PBEsol predicts that elpasolite K2LiAlH6 (under biaxial strain of +1.6% in the (001) plane) has a softest optical mode frequency at q = 0 (negative if unstable) of 145.4 cm⁻¹, an average ε∞ of 3.652, a long-wavelength index of refraction (isotropic average) of 1.911 and an optical birefringence (extraordinary minus ordinary) of -0.017.
TPSS predicts that ZrNbAlC (P-3m1) has a density of states N(E) averaged over approximately EF ± 0.2 eV of 0.339 states/eV per atom and a total energy with respect to the P63mc structure of 23.78 meV per atom.
PBEsol predicts that LaPdZnGe2 (I-4m2) (remark: without LO-TO splitting) has an ω_max(Γ) of 239 cm⁻¹.
PBEsol gives Al3BN2P2 (P-4m2) (12 GPa) (remark: without LO-TO splitting) an ω_max(Γ) of 763 cm⁻¹.
HSE06 gives Pb2SbI (R-3m) a computed lowest direct bandgap of 0.246 eV.
PBEsol gives Si4C3Ge (Pmm2) (6 GPa) a V/N of 11.8 Å^3/atom.
LMBJ predicts that SrAl2C2 (P-3m1) has an average electron effective mass of 0.41 m0.
HSE12s predicts that MgScInSi (Pmmm) (lattice fixed to that of MgScInAl) has a computed band gap of 0.00 eV.